First-principles data

At the r2SCAN level, Br4 Cs2 Fr3 H1 (space group No. 12) shows a mean distance from Fr to its 6 nearest neighbours of 3.653 Å and a mean distance from Cs to its 6 nearest neighbours of 3.622 Å.